DFT results

At the r2SCAN level, Zr5CAs3 [P63/mcm] shows a plasma frequency of 2.49 eV, a rms Fermi velocity of 2.62 ×10⁵ m/s, a resistivity times mean free path of 24.6 ×10⁻¹⁶ Ω m², a lowest plasma frequency of 2.02 eV, a highest plasma frequency of 3.24 eV and a resistivity times mean free path along best axis of 16.6 ×10⁻¹⁶ Ω m².
According to r2SCAN+U, Mn2Ti3O8 [#12] has a mean spins with what they induce (Mn) of 5 μB.
At the r2SCAN+U+rVV10 level, KTl2VCl6 [R-3] shows a volume of 27.9 Å³ per atom.
At the r2SCAN level, Ag2MgCr2O8 [#38] shows an energy of formation of -1.59 eV per atom.